orthorhombic CdTa2O6 (cadmium metatantalate) (Imm2) by HSE -> volume 12.8 Å³/atom